Calculated properties

Compound	Symmetry	System	Method	Calculated energy band gap [eV]
tetragonal Hf4Sr2PbBaO12	I4/mmm	at 5 gigapascals	PBE0@PBE	5.7
NaLiGa2Se4	C2221	-	HSE06@PBE	2.8